Computed values

When C15H8ClN2O3Re (C2/m) is calculated with r²SCAN+rVV10, the 2p-projected electron count per C site in the occupied bands is 2.6, the centroid of the occupied C 2p PDOS (E_VBM = 0) is -5.30 eV, the 2p-projected electron count per O site in the occupied bands is 4.5, the centroid of the occupied O 2p PDOS (E_VBM = 0) is -5.77 eV, the 3p-projected electron count per Cl site in the occupied bands is 5.6 and the centroid of the occupied Cl 3p PDOS (E_VBM = 0) is -1.53 eV. When LaZnAsN (R3m) is calculated with r2SCAN, the CIE L* is 59, the CIELAB red-green coordinate a* is 18, the CIELAB b* (+ yellow, − blue) is 27 and the colour coordinate C* (CIELAB) is 32. When MgTiO(BO3) (Pmc21) is calculated with r²SCAN+U, the electron DOS mass mde is 16 m_0, the effective DOS Nc (T = 300 K) is 1.6e+21 cm^-3, the ΔE to next CB (same spin) is 0.00 eV, the valence-band density-of-states effective mass is 33 m_0, the effective valence band density of states (300 K) is 4.7e+21 cm^-3 and the separation of the two highest valence bands in the VBM spin channel is 0.00 eV. We ran r²SCAN+U on KLiNpBr5 (C2/c) and found that its fully spin-polarised energy range at the top of the valence band is 1.49 eV and its E_CBM(opposite spin) − E_CBM is 0.83 eV. When Sc5RuPt4 (P4/mmm) is calculated with r2SCAN, the real permittivity ε′ at 633 nm is -7.8 and the ε2 at 633 nm is 8.9. We ran r2SCAN on Sr3Ge2B6O16 (P-1) and found that its elastic stiffness constant C45 is -14.3 GPa, its elastic stiffness constant C46 is 5.9 GPa and its elastic stiffness constant C56 is 2.3 GPa. When TaV2O6 (P1) is calculated with r²SCAN+U, the 5d-projected electron count per Ta site in the occupied bands is 2.3, the centroid of the occupied Ta 5d PDOS (E_VBM = 0) is -5.40 eV, the 3d-projected electron count per V site in the occupied bands is 3.0, the centroid of the occupied V 3d PDOS (E_VBM = 0) is -3.05 eV, the 2p-projected electron count per O site in the occupied bands is 4.9 and the centroid of the occupied O 2p PDOS (E_VBM = 0) is -4.31 eV. When BaPd2P4 (I4/mmm) is calculated with r2SCAN, the interband ε2 at 3 eV is 6.4 and the interband ε2 at 5 eV is 8.6. When La2NiAu2 (C2/m) is calculated with r2SCAN, the ΔEf is -0.71 eV/atom. When AgVOF4 (P21/c) is calculated with GW (G0W0@r²SCAN), the calculated VBM–CBM gap is 3.65 eV. We ran r2SCAN on GdAl (Pbcm) and found that its product of resistivity and electron mean free path along the least favourable axis is 52.1 ×10⁻¹⁶ Ω m² and its spin polarization of the current is -12 %. We ran r²SCAN shifted to the HSE06 gap on SbOCl (antimony oxychloride) (P21/c) and found that its RI at 589 nm (vibration direction 35° from a) is 2.05, its index of refraction along b at a wavelength of 589 nm is 2.10 and its refractive index at 589 nm at 48° to the c axis is 2.13. When TiSiTe (P4/nmm) is calculated with r²SCAN+rVV10, the reflectance (λ = 450 nm) is 42 %, the reflectance (λ = 550 nm) is 43 %, the reflectance (λ = 633 nm) is 46 % and the reflectance (λ = 650 nm) is 45 %. When ZrNi3Zn9 (C2/m) is calculated with r2SCAN, the shear elastic modulus is 64.6 GPa, the modulus of elasticity is 166 GPa, the Poisson's ratio ν is 0.29, the ρ_calc is 8.06 g/cc, the bulk modulus under hydrostatic loading is 129 GPa and the universal anisotropic index is 0.50. We ran r2SCAN on YCu6Ga6 (Immm) and found that its optical absorption per unit volume of a small spherical particle in water between 400 and 700 nm is 12 μm²/μm³ and its optical absorption per unit volume of a small spherical particle in water between 700 and 1350 nm is 4.6 μm²/μm³. We ran r2SCAN on Sc6MgAl5 (Cmmm) and found that its interband ε2 at 3 eV is 12 and its interband ε2 at 5 eV is 6.3. When NaLiSi2O5·2H2O (C2/c) is calculated with r2SCAN, the bulk-to-shear modulus ratio is 1.35, the longitudinal sound velocity vL is 6.83 km/s, the transverse elastic wave velocity vt is 4.17 km/s, the mean acoustic wave velocity is 4.61 km/s, the Debye temperature θD is 639 K and the minimal lattice thermal conductivity (k_min) is 1.8 W/m·K. We ran r2SCAN on Ba3Pd3Zn (C2/m) and found that its minimum palladium–zinc bond distance d_min is 2.62 Å, its NN Pd–Pd separation is 2.86 Å and its minimum barium–palladium bond distance d_min is 3.19 Å. We ran r²SCAN+rVV10 shifted to the HSE06 gap on K3Bi3TiS8 (R-3m) and found that its calculated optical absorption onset relative to Eg is 0.00 eV, its E_onset (direct absorption, α = 10/μm) is 2.02 eV and its ideal solar conversion efficiency of a 0.5 micron thick PV cell without phonon-assisted absorption is 22.5 %. We ran r2SCAN on Y12Co6Bi (Im-3) and found that its shear elastic modulus is 31.4 GPa, its modulus of elasticity is 79.2 GPa, its Poisson's ratio ν is 0.26, its ρ_calc is 5.82 g/cc, its bulk modulus under hydrostatic loading is 55.2 GPa and its universal anisotropic index is 0.00. When V2Ni3Ir4 (C2/m) is calculated with r2SCAN, the net spin moment is 0.15 μB/atom. We ran r2SCAN on Pd2Au6Sn (P42/mnm) and found that its unscreened intraband plasma energy is 5.40 eV, its lowest principal unscreened plasma frequency is 4.80 eV, its LSPR quality factor −ε′/ε″ (λ = 633 nm) is 0.81, its solar absorptance αs (opaque) is 30 %, its fraction of daylight transmitted by a 10-nm-thick film is 37 % and its energy width ΔE of the hyperbolic window is 0.00 eV. When ScNi4Sb (F-43m) is calculated with HSE06, the size of the largest magnetic moment inside any nickel atomic sphere is 0.71 μ_B. When Li4Ce3Ge4 (Immm) is calculated with r2SCAN, the Drude plasma energy ħΩ_p is 1.42 eV, the square root of the mean-square Fermi velocity is 1.73 ×10⁵ m/s, the ρ0λ product is 51.3 ×10⁻¹⁶ Ω m², the minimum plasma frequency is 1.22 eV, the largest principal value of ωp is 1.62 eV and the electrical resistivity times electron mean free path (ρ·λ) for transport along the best axis is 37.5 ×10⁻¹⁶ Ω m².